Calculated properties

an intermediate of the gas-phase oxidative addition RhCl(PF3) + SiHCl3 → RhH(SiCl3)Cl(PF3), triplet, with both the old and the new bonds; r²SCAN-D4//ωB97X-D3(BJ) (remark: not checked against measurements); H_rel (298 K, separated reactants as zero) -73.3 kJ/mol
polar Pca2₁ Hf0.5Zr0.5O2 with cation-site fractions of 6.25% Sr and 6.25% W, no applied stress, one quasirandom Hf14Zr14Sr2W2O64 supercell, lowest-energy route found for polarity inversion of 32 f.u., path unconstrained; r²SCAN+rVV10; volume per cation site at the transition state 34.50 Å³; theoretical energy band gap (at the transition state) 3.03 eV
a single Ti adatom on V(110); transition-state theory on PBEsol (remark: the same calculation in r2SCAN+rVV10 missed its lab check on barriers); hopping rate per path in the easiest direction at 25 °C 6.2e+10 s⁻¹; hopping rate per path in the easiest direction at 100 °C 1.4e+11 s⁻¹
gaseous Cr(CO)4(NMe3), name: tetracarbonyl(trimethylamine)chromium; PBE0-D3(BJ)//ωB97X-D3(BJ) (remark: not checked against measurements); vertical first electron affinity 0.90 eV; EA_adiab 1.23 eV; VDE (anion) 1.62 eV